Simulation summary

Formula  Space group  System  Theory  Remark  Result
HfTiFeIr(110) surface  No. 216  8.8 Å thick  MS-PBEl  doubtful  work function 4.16 eV
Ga$_6$P$_2$As$_3$Sb  No. 25  neutral V$_\text{As}$ defect (site 2 of 2), 24-atom host supercell, chemical potentials taken from the elemental phases  TM  doubtful: it includes the strain energy of another functional's geometry  formation energy 2.96 eV